Computed values

w-AlN, Ti(Al) center, charge -1, spin 1, about C3v symmetry, nucleus: Al with 4 N at 1.83 to 1.90 Å, 3.15 Å from the atom with the most spin, mean of 6 alike | r2SCAN on HSE06 geometries | ²⁷Al quadrupolar coupling constant: -4.08 MHz | ∫(ρ↑ − ρ↓) dV over the atom's Voronoi cell: 0.010 electrons
α-Al2O3, C(Al)-Zn(Al) associate, charge +3, spin 3/2, about C3 symmetry, nucleus: Al with 6 O at 1.81 to 1.98 Å, 1.94 Å from the atom with the most spin, mean of 3 alike | r2SCAN on HSE06 geometries (remark: a state with opposed spins is lower; the ground state is unsure) | ²⁷Al quadrupolar coupling constant: 7.25 MHz | ∫(ρ↑ − ρ↓) dV over the atom's Voronoi cell: -0.005 electrons